DFT results

| Formula | Symmetry | Case | Functional | Remark | Result |
|---|---|---|---|---|---|
| SrMg6La5 | Immm | - | PBEsol | - | E_form -0.07 eV per atom |
| As6 Ba3 Ir3 Ni1 Ru2 | F222, orthorhombic | - | PET-OMat-S (machine-learned potential) | - | atomic volume 21.7 Å³ per atom |
| ilmenite-type ZnTiO3 | - | substitutional Ir on the Ti site (Ir_Ti), doped with 12.5% iridium | r2SCAN | - | a 5.077 Å; c-axis lattice parameter 13.92 Å; average nearest-neighbor distance at the 6-coordinate dopant site 2.018 Å; volumetric strain based on volume per atom 0.558 % |
| Mo4Cr | I4/m | - | r2SCAN | - | E_form 0.11 eV per atom |
| Ti3InS6 | R-3 | neutral Ti vacancy (site 1 of 2), 40-atom cell | rMS-RPBEl | doubtful | mean density of states in a window of roughly ±0.4 eV centred on EF 0.244 states/eV per atom |
| HfTa3C2 | P63/mmc | neutral Hf vacancy, 48-atom cell | r2SCAN | - | average outward breathing displacement of the defect's nearest neighbours -0.018 Å; max. displacement of host atoms 0.071 Å |
| Cs3ReO4 | I-42m | - | HSE06 | - | calculated widest gap in the density of states around EF 3.147 eV; calculated HOMO-LUMO gap 3.147 eV |
| V2MoSi2 | P4/mbm | - | r2SCAN-L | - | mean density of states in a window of roughly ±0.4 eV centred on EF 0.798 states/eV per atom |
| Mo1 Pt4 | I4/mmm, tetragonal | (110) slab, 5.8 Å thick layer | PBEsol | - | E_surf 2.59 J/m^2 |
| Zr3Pd2Al | P4/mmm | Ta substituting for Zr (next to 4 Al, 4 Pd and 4 Zr), 1 in 12 | r2SCAN | - | a 3.046 Å; c-axis lattice parameter 11.83 Å; average nearest-neighbor distance at the 12-coordinate dopant site 2.933 Å; volumetric strain based on volume per atom -1.405 % |
| HgAl2SnO6 | R-3 | - | LDA | - | me* 0.33 m_e |
| ordered ZnS0.5Se0.25Te0.25 | P-4m2, tetragonal | substitutional P on the S site (P_S), 1 in every 8 substituted | PBEsol | - | calculated widest gap in the density of states around EF 0.956 eV; calculated HOMO-LUMO gap 0.000 eV |
| Ga1 Mg1 Zn1 | C2/m, monoclinic | (001) slab, 14.8 Å thick layer | LDA | - | mean density of states in a window of roughly ±0.2 eV centred on EF 0.302 states/eV per atom |
| Ga1 Pt1 Ti1 | P63/mmc, hexagonal | substitutional Zr on the Ti site (Zr_Ti), 1 in every 12 substituted | LDA (VWN) | - | mean density of states in a window of roughly ±0.4 eV centred on EF 0.678 states/eV per atom |
| Mg1 O1 | - | substitutional Sn on the Mg site (Sn_Mg), 1 in every 16 substituted | HSE06 | doubtful: it includes the strain energy of another functional's geometry | substitutional energy 6.99 eV |
| Co2 Mn1 Si1 | P4/mmm, tetragonal | substitutional Sb on the Si site (Sb_Si), 1 in every 8 substituted | PBEsol+DMFT | - | largest local d moment surviving at long times in the paramagnet 3.349 Bohr magnetons; largest instantaneous d-shell moment m_inst 3.537 Bohr magnetons |
| ordered Mg0.25Hg0.25Zn0.5Se0.75S0.25 | Cm, monoclinic | - | r2SCANh+SOC | - | calculated Eg 1.87 eV |
| Al8 Fe4 U1 | C2/m, monoclinic | neutral H interstitial (H_i), 26 atoms per supercell | PBEsol | doubtful: the result may have an error that comes from the set-up or the analysis | maximum local spin moment 1.341 Bohr magnetons |
| Ag1 Mn1 Sn1 Te3 | P21/m, monoclinic | (001) slab, 9.3 Å thick layer | HSE06 | - | net magnetization 0.67 Bohr magnetons per atom |
| Hf2ZrTiGe4O16 | Pmm2 | - | LDA | doubtful: it includes the strain energy of another functional's geometry | mixing energy relative to HfTiGe2O8 and HfZrGe2O8 in the Imm2 structure 5.316 meV atom⁻¹ |
| MgAgZn2Se4 | I-42m | Hg substituting for Zn, 1 in 8 | r2SCAN | - | a 5.699 Å; c-axis lattice parameter 12.22 Å; average nearest-neighbor distance at the 4-coordinate dopant site 2.637 Å; volumetric strain based on volume per atom 1.667 % |
| Na2TlPS4 | I-42m | (100) surface, 7.0 Å film | HISS+SOC | - | EA 3.31 eV |
| MgCo6P4 | P-6m2 | - | HSE06 | - | mean density of states in a window of roughly ±0.4 eV centred on EF 0.315 states/eV per atom |
| Ge7 Si4 Sn3 | R3, rhombohedral | neutral Ge vacancy defect (Vac_Ge) (site 2 of 3), 28-atom host supercell, chemical potentials taken from the elemental phases | revTPSS | doubtful: it includes the strain energy of another functional's geometry | formation energy 2.47 eV |